First-principles data

PBEsol run on monoclinic BaScTe3 in C2/m finished: average volume per atom = 35.2 Å³/atom